Calculated properties

crystal  system  functional  remark  binding energy (positive if bound) relative to interstitial H 5.3 Å into the amorphous In3GaZn2O8, Fermi level at the CBM of amorphous In3GaZn2O8 [eV]
magnesium substituting for indium together with added hydrogen near the amorphous Al2O3/amorphous In3GaZn2O8 interface  z = 2.4 Å into amorphous In3GaZn2O8, with z = 0 at interface 1  hybrid DFT (HSE06)  one site in one model; not checked against measurements  0.35